Simulation summary

[r2SCAN meta-GGA] Li2In5 (P4/mbm): nearest-neighbour Li–In distance = 3.02 Å, In–In nearest-neighbor distance = 3.03 Å
[r2SCAN meta-GGA] orthorhombic Fe5Sn (Cmmm), Mössbauer hyperfine parameters of 119Sn: δ(Sn) relative to CaSnO3 or SnO2 = 1.38 mm/s, Sn Mössbauer ΔEQ = 0.08 mm/s, electric field gradient Vzz at Sn = -0.85 ×10²¹ V/m², EFG asymmetry parameter η at the Sn site = 0.88
[r2SCAN meta-GGA] tetragonal Mg5AgAu4 (P4/mmm): (ρλ)_max (worst transport axis) = 10.7 ×10⁻¹⁶ Ω m²
[r2SCAN shifted to the HSE06 gap] monoclinic Na2Tl2PtO6 (C2/m): calculated excess of the optical onset over the energy gap = 0.61 eV, direct absorption edge (α = 10 μm⁻¹) = 3.36 eV, direct-transition absorption coefficient α(589 nm) = 0.00 per μm, theoretical maximum power conversion efficiency of a 0.5 μm thick solar cell from direct absorption = 5.6 %
[r2SCAN meta-GGA] orthorhombic Ir2PdAl8 (Immm): (ρλ)_max (worst transport axis) = 28.4 ×10⁻¹⁶ Ω m²
[r2SCAN shifted to the HSE06 gap] Pa3UN7 (Cmcm): a-axis refractive index at 589 nm = 3.33, n (E ∥ b, λ = 589 nm) = 3.31, refractive index along the c axis at 589 nm = 3.31
[r2SCAN+U] monoclinic Ag2CuNiF6 (P21/c): me* along b = 5.6 m_e, effective electron mass in the a direction = 10 m_e
[r2SCAN meta-GGA] monoclinic LaY3Co2 (C2/m): electric field gradient Vzz at La = 12.8 ×10²¹ V/m², EFG asymmetry parameter η at the La site = 0.79, La quadrupolar coupling magnitude = 64.0 MHz, maximum lanthanum nuclear quadrupole resonance (NQR) frequency = 12.8 MHz
[r2SCAN+rVV10] C12H6N2O4Pb (Pmn21): energy above the hull (EAH) = 209 meV/atom, cohesive energy per atom = 5.54 eV/atom, ρ = 2.91 g/cm^3, E_form (SOC) = -0.305 eV/atom
[r2SCAN meta-GGA] rhombohedral Cs2RaZn3F12 (R-3m): electric field gradient Vzz at Cs = -4.63 ×10²¹ V/m², EFG asymmetry parameter η at the Cs site = 0.00, Cs quadrupolar coupling magnitude = 0.384 MHz, maximum cesium nuclear quadrupole resonance (NQR) frequency = 0.082 MHz, electric field gradient Vzz at Ra = 9.29 ×10²¹ V/m², EFG asymmetry parameter η at the Ra site = 0.00
[r2SCAN+U] orthorhombic Cu3GeF8 (C222): formation energy from the elements = -1.94 eV/atom
[r2SCAN meta-GGA] orthorhombic diplatinum trioxide (Cmmm): bare intraband plasma frequency ħω_p = 1.88 eV, smallest principal Drude plasma energy ħω_p = 1.18 eV, solar absorptance of an opaque sample = 60 %, visible light transmittance of a 10 nm film = 38 %, width of the energy range where the principal components of Re ε differ in sign = 0.19 eV, mean ε2 over 800–2500 nm (interband only, no Drude term) = 12
[r2SCAN meta-GGA] alluaudite-type NaCdIn2(PO4)3: mean atoms-in-molecules (AIM) charge on Na = 0.90 e, mean atoms-in-molecules (AIM) charge on Cd = 1.44 e, mean atoms-in-molecules (AIM) charge on In = 2.11 e, mean atoms-in-molecules (AIM) charge on P = 3.88 e, mean atoms-in-molecules (AIM) charge on O = -1.52 e
[r2SCAN meta-GGA] Ba3LaO4 (Pmn21): average Bader volume per Ba atom = 30.8 Å3, average Bader volume per La atom = 23.1 Å3, average Bader volume per O atom = 19.3 Å3
[r2SCAN meta-GGA] tetragonal Ca2NiRh4Sb3 (P-4m2): rigidity modulus = 31.3 GPa, Young's modulus = 86.0 GPa, ν = 0.38, ρ = 7.66 g/cm^3, modulus of hydrostatic compression = 113 GPa, elastic anisotropy (universal index) = 0.32
[r2SCAN+rVV10] monoclinic Ca5AgCl12 (C2/m): nearest-neighbour Ag–Cl distance = 2.52 Å, nearest-neighbour Ca–Cl distance = 2.68 Å
[r2SCAN meta-GGA] WFeRhIr (I-4m2): on-site magnetic moment m_W = -0.22 μ_B, on-site magnetic moment m_Fe = 2.93 μ_B, on-site magnetic moment m_Rh = 0.11 μ_B, on-site magnetic moment m_Ir = 0.14 μ_B
[HSE06 hybrid DFT] triclinic Ba2Mn(AsO4)2 (P-1): calculated minimum direct band gap = 3.78 eV
[r2SCAN meta-GGA] trigonal Sc2Pd3Sn (P-3m1): mean atoms-in-molecules (AIM) charge on Sc = 1.62 e, mean atoms-in-molecules (AIM) charge on Pd = -1.13 e, mean atoms-in-molecules (AIM) charge on Sn = 0.13 e
[r2SCAN meta-GGA] orthorhombic Ca2NiSn2 (Pmmn): bulk modulus = 56 GPa
[r2SCAN+rVV10 shifted to the HSE06 gap] tetragonal AcOAt (P4/nmm): zero-frequency electronic refractive index = 2.20, high-frequency relative permittivity = 4.82, refractive index n (λ = 589 nm) = 2.27, birefringence Δn at long wavelengths = 0.065, birefringence at 589 nm = 0.076, Abbe value = 21
[r2SCAN meta-GGA] triclinic Pd2OF2 (P1): electron effective mass at 23° from [1−10] = 1.2 m_e, electron effective mass at 10° from [11−1] = 3.3 m_e, electron effective mass at 14° from [011] = 5.1 m_e
[r2SCAN+U] triclinic In3UI7 (P1): width of the fully spin-polarized energy window below the VBM = 0.01 eV, opposite-spin conduction band edge above the CBM = 1.22 eV
[r2SCAN meta-GGA] cubic CoRhGaAl (F-43m): magnetic moment per atom = 0.00 μB/atom
[r2SCAN meta-GGA] hexagonal Y3RuAl3Sn2 (P-62m): Sn 5s PDOS per atom integrated over occupied states = 1.2, tin 5s band centre (filled states only, Fermi level at zero) = -7.89 eV, Sn 5p PDOS per atom integrated over occupied states = 3.0, tin 5p band centre (filled states only, Fermi level at zero) = -2.56 eV
[r2SCAN+rVV10 shifted to the HSE06 gap] monoclinic Tl3Tb2HoTe6 (C2/m) (remark: 4f levels left out): calculated excess of the optical onset over the energy gap = 1.38 eV, direct absorption edge (α = 10 μm⁻¹) = 2.82 eV, direct-transition absorption coefficient α(589 nm) = 0.090 per μm, theoretical maximum power conversion efficiency of a 0.5 μm thick solar cell from direct absorption = 5.2 %
[r2SCAN meta-GGA] tetragonal ZrTi2InN (P4/mmm): real part of the dielectric function at 633 nm = 13, imaginary part of the dielectric function at 633 nm = 21
[r2SCAN+rVV10] SnBi (Imm2): bare intraband plasma frequency ħω_p = 8.64 eV, smallest principal Drude plasma energy ħω_p = 8.41 eV, lowest plasmon energy = 14.16 eV, plasmonic FOM (−Re ε/Im ε) at 633 nm = 2.1, solar absorptance of an opaque sample = 14 %, visible light transmittance of a 10 nm film = 20 %
[r2SCAN meta-GGA] hexagonal Cs5Tl9 (P-62m): density of states at the Fermi level with spin-orbit coupling = 0.47 per eV per atom
[r2SCAN+rVV10] monoclinic Sn6Te3Se2S (C2/m): λ_dip (reflectance) = 520 nm, dip reflectance = 65 %
[r2SCAN meta-GGA] hexagonal LaRuZn (P-62m): (ρλ)_max (worst transport axis) = 30.8 ×10⁻¹⁶ Ω m²
[r2SCAN meta-GGA] tetragonal Sc5Ru4Ir (P4/mmm) (remark: metallic, and in good metals electrons carry most of the heat): Pugh ratio (K/G) = 2.43, longitudinal acoustic velocity = 5.40 km/s, shear-wave speed cs = 2.78 km/s, Debye velocity = 3.12 km/s, Debye temperature (ΘD) = 366 K, κL,min = 0.95 W m-1 K-1